RbKZnS in F-43m, No. 216 was studied in AM05+U (remark: without LO-TO splitting), where its highest optical phonon frequency at Γ equals 116 cm⁻¹.